CNb2Sn MAX phase (geometry optimized at the r²SCAN level) was studied in r2SCAN + spin-orbit coupling, where its ρ₀λ product along a (constant mean free path approximation) equals 9.81 ×10⁻¹⁶ Ω m², its resistivity–mean free path product for transport along c, constant-λ approximation equals 18.9 ×10⁻¹⁶ Ω m² and its constant-mean-free-path ρλ (harmonic mean over the three principal axes) equals 11.7 ×10⁻¹⁶ Ω m².

Within PBE0-D3(BJ)//ωB97X-D3(BJ), the gas-phase EI fragmentation NiF3 + e⁻ → [NiF2]⁺ + F + 2e⁻ (remark: not checked against measurements) is found to have an Eth (thermochemical, 0 K) of 13.91 eV.

Within binary-encounter-Bethe (BEB) theory on Hartree-Fock orbitals with an ωB97M-V threshold, gaseous ZnCl2(SMe2) (name: dichloro(dimethyl sulfide)zinc) (remark: not checked against measurements) is found to have a total electron impact ionisation cross-section at 10 eV of 0.00541 Å², a total electron impact ionisation cross-section at 12 eV of 0.400 Å², a total electron impact ionisation cross-section at 15 eV of 2.45 Å², a total electron impact ionisation cross-section at 20 eV of 6.34 Å², a total electron impact ionisation cross-section at 30 eV of 11.9 Å² and a total electron impact ionisation cross-section at 50 eV of 16.6 Å².

Within GGA-PBEsol, the band of the rock of NH2 bonded to Si (4 modes per cell) at the reacting site before the step N-H* + HfCl4 → N-HfCl3* + HCl on Si(100)-(2×1), with one NH2 and one H on each dimer, and every NH2 on the same side of the row (1.2 nm² cell) (remark: not checked against measurements; rough, from few k-points) is found to have a sum of the two in-plane components of the infrared intensity per cell of 380 km/mol.

a lone aluminum atom adsorbed on the (331) plane of its own fcc crystal (Al) (larger simulation cell, 135 sites, ideal bulk termination) was studied in r2SCAN meta-GGA (remark: this method missed its lab check; a lower path may exist), where its migration energy Em for motion across [-110] equals 0.87 eV.

Within rev-vdW-DF2, hexafluoroacetylacetone (enol) adsorbed on TiN(111), with a full layer of O in the places of the next N, and H on one O in three (1.08 intact molecules per nm²) (remark: an idealized termination; a bond of the surface opens) is found to have a shortest adsorbate–surface O–Ti distance of 1.91 Å.

Within harmonic transition-state theory on RPBE//rev-vdW-DF2, SiH2I* → SiH2* + I* on Ru/Si-terminated RuSi(110) with the CsCl structure (remark: no saddle was found on the path) is found to have a log10 of the forward rate coefficient in s⁻¹ at 200 °C of 12.0, a log10 of the forward rate coefficient in s⁻¹ at 300 °C of 12.2, a log10 of the forward rate coefficient in s⁻¹ at 400 °C of 12.4 and a log10 of the reverse rate constant in s⁻¹ at 300 °C, per site at unit coverages of 11.5.

Within HSE06 hybrid DFT, GeMgNi (space group No. 62) (remark: not checked against measurements) is found to have a ballistic conductance per unit area across the (111) plane of 0.576 ×10¹⁵ S/m² and an average Sharvin conductance per unit area over all plane orientations of 0.527 ×10¹⁵ S/m².

RuF3 on RuAl(100) with Al termination and an I precoverage of 4.7 per nm² (supercell area of 1.07 nm²) was studied in rev-vdW-DF2, where its shortest Ru-Al distance (adsorbate Ru, surface Al) equals 2.50 Å, its nearest-neighbor distance from adsorbate Ru to surface Ru equals 3.09 Å, its shortest F-Al distance (adsorbate F, surface Al) equals 1.76 Å and its longest Ru–F bond in the adsorbed species equals 2.13 Å.

Within transition-state theory on rev-vdW-DF2//r2SCAN+rVV10, the reaction Si2H6(g) → SiH3* + SiH3* (dissociative adsorption) at the two atoms of one dimer (bare Si and bare Si) on Si(001)-2×1 with H background coverage around the reaction site and one Sn surface atom at the nearest like site not bonded to that site (2.36 nm² supercell) (remark: r2SCAN+rVV10 missed its lab check on barriers) is found to have a log10 k_ads→TS (k in s⁻¹) at 800 °C of 10.6 and a log10 k_ads→TS (k in s⁻¹) at 1000 °C of 10.9.

Bi on Si's site in α-quartz SiO2 (space group P3221) (charge +1) was studied in r2SCAN meta-GGA (remark: such values missed their lab check), where its average change in oxygen 1s binding energy from its perfect-crystal value for 4 atoms 2.0 Å from the defect center (initial-state approximation) equals 2.16 eV, its ΔEB(O 1s) w.r.t. perfect bulk (initial-state approx., 1 atom, 3.4 Å from defect center) equals 1.10 eV, its ΔEB(O 1s) relative to the perfect crystal (initial state, mean of 2 atoms 3.5 Å from the defect centre, 3rd highest value among 3 kinds of site there) equals 0.88 eV, its initial-state O 1s core-level binding-energy shift relative to the perfect crystal, averaged over 2 atoms 3.5 Å from the defect center (2nd highest value among 3 site types at that distance) equals 1.02 eV, its initial-state O 1s core-level binding-energy shift relative to the perfect crystal (single atom 3.5 Å from the defect center, highest value among 3 inequivalent sites at that distance) equals 1.07 eV and its ΔEB(O 1s) w.r.t. perfect bulk (initial-state approx., 1 atom, 4.0 Å from defect center) equals 0.89 eV.

SiMe3Cl adsorbed on bare amorphous InGaZnO4 (0.86 intact molecules per nm²) was studied in r2SCAN+rVV10 (remark: one small patch, and a learned potential made the glass; at best metastable, as a reacted form is lower in r2SCAN+rVV10), where its net atoms-in-molecules (Bader) charge on the adsorbate equals 0.10 e and its adsorption-induced change in vacuum level, ΔE_vac equals -1.11 eV.